With DFT (PBEsol), we obtain for ordered Zr0.5Ti0.5GeO4 in No. 71 a bulk modulus of 220 GPa.
Calculations on a (001)-oriented surface of MnP-type nickel monosilicide (13.8 Å film) with DFT (PBE) (remark: doubtful: it includes the strain energy of another functional's geometry) yield a surface formation energy of 1.9 J m-2.
Calculations on a neutral missing Al atom (v_Al) in ordered Ga0.75Al0.25As in No. 1 (under +1% of biaxial strain in the (001) plane ({311} on the underlying cubic axes), 32-atom cell) with DFT (PBEsol) yield an average outward relaxation of the first-neighbor shell around the defect of -0.264 Å and a displacement d_max of the most displaced host atom of 0.295 Å.
Calculations on a neutral In-on-Al antisite (In_Al) (site 2 of 2) in ordered In0.25Al0.75P in No. 121 (32-atom cell) with DFT (PBEsol) yield an average outward relaxation of the first-neighbor shell around the defect of 0.135 Å and a displacement d_max of the most displaced host atom of 0.136 Å.
Calculations on ordered Ba0.5Ca0.5Ga2P2 in No. 164 with revPBE (remark: doubtful: it includes the strain energy of another functional's geometry) yield a ΔEf of -0.7 eV per atom.
With DFT (PBEsol), we obtain for substitutional Ga on the Al site (Ga_Al) (next to 8 Al, 1 Nb and 3 Ti) in TiNbAl6 in No. 12 (1 in 18) a DOS near EF (about ±0.4 eV) of 0.319 states/eV per atom.
Calculations on a (100)-oriented surface of orthorhombic platinum silicide (11.2 Å film) with DFT (PBEsol) yield a surface formation energy of 1.8 J m-2.
With DFT (PBEsol), we obtain for the (0001) surface of hcp In in P63/mmc (7.9 Å film) (remark: doubtful) a work function of 4.1 eV. Measurements on In (I4/mmm) find a work function of 4.09 eV (polycrystal, photoelectric effect).
With r2SCAN+D3(BJ)-ATM, we obtain for a neutral Zr self-interstitial (Zr_i) in C49 zirconium disilicide (30-atom cell) a DOS near EF (about ±0.4 eV) of 0.361 states/eV per atom.
With r2SCAN meta-GGA, we obtain for substitutional Ba on the Ac site (Ba_Ac) (8-fold site) in LiAc4HgGe2 in No. 166 (6.25% Ba) a DOS near EF (about ±0.4 eV) of 0.781 states/eV per atom.
Calculations on NaCdGa2 in No. 225 with r2SCAN+D4 yield a ΔEf of 0.0 eV per atom.
With DFT-LDA, we obtain for a (100)-oriented surface of B19 WIr (11.1 Å film) a DOS near EF (about ±0.2 eV) of 0.724 states/eV per atom.
With DFT (PBE), we obtain for MgCd2Zn3O6 in No. 157 an aggregate compressional wave velocity VP of 5.296 km/s, a S-wave velocity of the polycrystalline material of 2.422 km/s and a Debye temperature from elastic wave velocities of 339.6 K.
With PBE+D3(BJ), we obtain for a 2D form of Hf3SSe5 in No. 8 (1 layer) a ΔEf of -1.3 eV per atom.
Calculations on a neutral missing Al atom (v_Al) in YPdAl in No. 157 (27-atom cell) with r2SCAN meta-GGA yield a DOS near EF (about ±0.4 eV) of 0.621 states/eV per atom.
With DFT (PBEsol), we obtain for W2Ga5 in No. 127 a cell volume per atom of 16 Å^3/atom.
Calculations on a (001)-oriented surface of Na4OBr2 in No. 139 (14.5 Å film) with HSE06@PBE yield an ionization energy of 5.4 eV.
Calculations on substitutional Mo on the Mn site (Mo_Mn) (site 1 of 2) in low-temperature Mn4Al11 (1 in 8) with MACE-MPA-0 (machine-learned potential) yield a substitution energy of 0.1 eV.
Calculations on a neutral Ti-on-Nb antisite (Ti_Nb) in TiTaNbC3 in No. 156 (24-atom cell, from the pure elements) with revPBE (remark: doubtful: it includes the strain energy of another functional's geometry) yield a ΔEf of -0.8 eV.
With HSE06@PBE, we obtain for ordered Ga0.5Al0.5N in No. 31 a calculated smallest direct gap of 4.046 eV.
With r2SCAN meta-GGA, we obtain for the (010) surface of GaAlO3 in Cc (8.4 Å film) an electron affinity χ of 3.7 eV.
Calculations on the (11-20) surface of Ga3NAs2 in P3m1 (7.5 Å film) with MS2 (remark: doubtful: it includes the strain energy of another functional's geometry) yield a surface formation energy of 0.3 J m-2.
With r2SCAN meta-GGA, we obtain for substitutional S on the Br site (S_Br) in ordered ThNBr0.5Cl0.5 in No. 11 (1 in 4) a substitution energy of 2.1 eV.
Calculations on a neutral missing S atom (v_S) in ordered MgS0.5Se0.25Te0.25 in No. 65 (32-atom cell, from the pure elements) with DFT (PBE) yield a ΔEf of 4.0 eV.
Calculations on the (010) surface of CoFe2 in Cmmm (17.6 Å film) with DFT-LDA yield a maximum atom-resolved spin moment of 2.678 μ_B.
With PET-OMAD-S (machine-learned potential), we obtain for substitutional Mg on the Sc site (Mg_Sc) in ScAu2 in No. 139 (1 in 9) a substitution energy of 1.2 eV.
Calculations on a (010)-oriented surface of Ti2HfCN2 in No. 44 (4.3 Å film) with DFT (PBEsol) yield a surface formation energy of 1.8 J m-2.
Calculations on the (11-20) surface of CoAg in P-6m2 (4.1 Å film) with EAM (force field) yield a surface formation energy of 1.4 J m-2.
With PBE+D3(BJ), we obtain for a 2D form of 1T-tantalum diselenide in No. 164 (2 layers) an energy of cleavage of 0.6 J m-2.
With WC, we obtain for a neutral Pb self-interstitial (Pb_i) in rock-salt lead selenide in No. 225 (32-atom cell, Pb-rich) (remark: doubtful) a ΔEf of 2.9 eV.
With BLYP, we obtain for the (001) surface of Ta2TiC3 in Immm (9.4 Å film) a DOS near EF (about ±0.2 eV) of 0.375 states/eV per atom.
Calculations on a 2D form of ordered CrSiTe0.5S2.5 with DFT (PBE) (remark: not the ground state) yield a ⟨dNN⟩ of 2.255 Å, a vertical distance between the top and bottom atoms of 3.457 Å, a unit-cell parameter a of 6.116 Å, a b lattice parameter of 10.46 Å, a mean Te–neighbor distance (3 nearest neighbors) of 2.692 Å and a mean S–neighbor distance (3 nearest neighbors) of 2.365 Å.